Computed values

We ran LDA on As_S (site 1 of 3) in beta-indium(III) sulfide (site fraction 1/24) (remark: doubtful: it includes the strain energy of another functional's geometry) and found that its ΔE_sub is 2.34 eV.

We ran r2SCAN on Ir substituting for Pd in Zr2TiPdNi3As4 in Pm (1 in 4) and found that its lattice constant a is 6.394 Å, its b is 3.793 Å, its cell length c is 7.296 Å, its mean dopant-site bond length (CN = 10) is 2.738 Å and its volume change per atom is -0.289 %.

We ran HSE06 on Bi substituting for Zr in Sr2ZrPbO6 in P21/c (1 in 4) (remark: doubtful: the cell isn't fully relaxed) and found that its computed maximum gap around the Fermi energy is 1.744 eV, its computed energy of the lowest unoccupied state relative to the highest occupied state is 0.499 eV, its net magnetic moment of the simulation cell (spin only) is 1 Bohr magnetons and its largest local magnetic moment (spin contribution) is 0.152 Bohr magnetons.

We ran PBEsol on neutral V_La in LaOH in R-3m, #166 (periodic cell with 24 atoms) and found that its net magnetic moment of the simulation cell (spin only) is 1 Bohr magnetons and its largest local magnetic moment (spin contribution) is 0.051 Bohr magnetons.

When antiperovskite Ba3SnO in Pm-3m is calculated with MACE-MPA-0 (machine-learned potential), the bulk modulus is 40 GPa.

When MnFeCo6Ga4 in I4/mmm, #139 is calculated with PBEsol, the E_f is -0.24 eV/atom.

We ran HISS on the (101) facet of Fe2PtPdNi2 in P4/mmm, #123 (10.2 Å thick) (remark: doubtful: it includes the strain energy of another functional's geometry) and found that its surface energy per unit area is 1.67 J/m^2.

When a sheet of NbS2 in P-6m2 (4 layers) is calculated with HSE06+D3(BJ), the average DOS within approximately ±0.2 eV of the Fermi level is 0.748 states/eV per atom.

When the (001) facet of Zr4Ag in I4/mmm, #139 (10.6 Å thick) is calculated with HISS, the computed band gap is 0.00 eV.

We ran r²SCAN+rVV10 on neutral V_In (next to 3 Ag, 6 In, 1 Ni and 1 Pd) in PdNi2Ag3In9 in P3m1, #156 (periodic cell with 45 atoms) and found that its average DOS within approximately ±0.4 eV of the Fermi level is 0.304 states/eV per atom.

When a neutral Cu vacancy (next to 6 In and 3 Sc) in ScCuIn in P31m (27-atom cell, from the pure elements) is calculated with PBEsol, the formation enthalpy is 0.38 eV.

We ran r2SCAN on the (110) surface of Y4CN in Imma (10.0 Å film) and found that its surface energy per unit area is 0.98 J/m^2.

We ran PBEsol on the (110) facet of CsCl-type zirconium cobalt (6.7 Å thick) (remark: not the ground state) and found that its average DOS within approximately ±0.2 eV of the Fermi level is 0.733 states/eV per atom, its spin polarization around the Fermi energy is -0.89 % and its largest local magnetic moment (spin contribution) is 0.183 Bohr magnetons.

When In2TaNbO8 in P2, #3 is calculated with r2SCAN, the theoretical density is 7.196 g/cm^3, the mean nearest-neighbour distance is 1.961 Å, the lattice constant a is 4.855 Å, the b is 5.807 Å, the cell length c is 5.170 Å and the conventional unit-cell parameter β is 91.18 degrees.

When Ti7Nb3 in C2/m, #12 is calculated with PET-OMat-S (machine-learned potential), the lowest Γ-point phonon frequency excluding acoustic modes (imaginary reported as negative) is -49.91 1/cm.

We ran HLE16 on the (001) facet of LiFeSi2O6 in C2/c, #15 (9.9 Å thick) (remark: not the ground state) and found that its magnetic moment is 0.50 μ_B/atom.

We ran v2-sregTM on a (111)-oriented film of TiAl3 (titanium trialuminide) (thickness ~9 Å, Ir replacing the outermost Al atoms) and found that its average DOS within approximately ±0.2 eV of the Fermi level is 0.720 states/eV per atom.

When Fe2CoNi3 in Cmmm, #65 is calculated with r²SCAN+rVV10, the magnetic moment is 1.64 μ_B/atom.

We ran HSE06 on the (101) surface of Ti2Ge in P4/nmm (9.7 Å film) and found that its work function is 2.99 eV.

When Pt5S3Se6Te in P3m1, #156 is calculated with r²SCAN+D3(BJ), the average DOS within approximately ±0.4 eV of the Fermi level is 0.240 states/eV per atom.

When Mn_Ti in TiNbSi2As2 in P4mm, #99 (site fraction 1/4) is calculated with PBEsol, the ΔE_sub is 1.95 eV.

We ran optB88-vdW on the (11-20) surface of Sr2CN2F2 in P-3m1 (8.0 Å film) (remark: doubtful: it includes the strain energy of another functional's geometry) and found that its surface energy per unit area is 0.74 J/m^2.

We ran OFR2 on Zr2WSi2 in P4/mbm, #127 and found that its average DOS within approximately ±0.4 eV of the Fermi level is 0.370 states/eV per atom.

We ran r2SCAN on the (110) surface of Mg5In4Al in P4/mmm (8.9 Å film) and found that its computed band gap is 0.00 eV.